compound & symmetry & case & functional & remark & result \\
\hline
C14 Laves phase ScTc2 & P6_3/mmc, no. 194 & Zr substitutional on Sc (Zr_Sc), site fraction 1/12 & r²SCAN & - & substitution energy -0.13 eV \\
MoPt2-type Pt2W & - & Pb substitutional on W (Pb_W), site fraction 1/9 & r²SCAN & - & lattice constant a 2.796 Å; lattice constant b 3.970 Å; lattice constant c 8.360 Å; mean distance from the doped site to its 12 nearest neighbours 2.857 Å; change in volume per atom 1.978 % \\
Nb15Rh & Pm-3m & Zr substituting for Nb (site 4 of 4), 1 in 30 & PBEsol & - & substitution energy 0.29 eV \\
AlCuZn2(100) & I4/mmm, no. 139 & 7.5 Å thin film & v2-sregTM & doubtful & density of states within about 0.2 eV of the Fermi level 0.452 states/eV per atom \\